Computed values

## Al11 Mn2 W2 (P-1)
r2SCAN results
total magnetic moment per atom: 0.00 μB/atom